When AlCl3 adsorbed on bare W-terminated WC(0001) (adsorbed without dissociation, 1.14/nm²) is calculated with r²SCAN+rVV10 (remark: at best metastable, as a reacted form is lower in r2SCAN+rVV10), the surface deformation energy is 0.15 eV, the adsorbate deformation energy is 0.72 eV, the adsorbate-surface interaction energy relative to the deformed fragments is -3.50 eV, the nonlocal vdW term of the adsorption energy is -0.55 eV, the change in zero-point energy upon adsorption is 0.02 eV and the highest-frequency harmonic mode of the adsorbate is 488 cm^-1. We ran r²SCAN+rVV10 on the BCl3 adsorption complex on fully NH-terminated TiN(111), the NH sitting in the following N layer positions (adsorbed without dissociation, 1.08/nm²) (remark: an idealized termination) and found that its surface deformation energy is 1.57 eV, its adsorbate deformation energy is 2.52 eV, its adsorbate-surface interaction energy relative to the deformed fragments is -5.11 eV, its nonlocal vdW term of the adsorption energy is -0.41 eV, its change in zero-point energy upon adsorption is 0.02 eV and its highest-frequency harmonic mode of the adsorbate is 852 cm^-1. We ran r²SCAN+rVV10 on AlMe2Cl adsorbed on amorphous SiO2 with 4.1 OH per nm² (adsorbed without dissociation, 0.69/nm²) (remark: one small patch, and a learned potential made the glass; the surface is metastable, as it has a lower form) and found that its surface deformation energy is 0.25 eV, its adsorbate deformation energy is 0.36 eV, its adsorbate-surface interaction energy relative to the deformed fragments is -2.18 eV and its nonlocal vdW term of the adsorption energy is -0.23 eV. We ran r²SCAN+rVV10 on SiMe3(OH) adsorbed on amorphous Al2O3 with 7.2 OH per nm² (coverage 0.90 per nm², intact) (remark: one small patch, and a learned potential made the glass; the surface is metastable, as it has a lower form) and found that its surface deformation energy is 0.40 eV, its adsorbate deformation energy is 0.09 eV, its adsorbate-surface interaction energy relative to the deformed fragments is -1.74 eV and its nonlocal vdW term of the adsorption energy is -0.35 eV.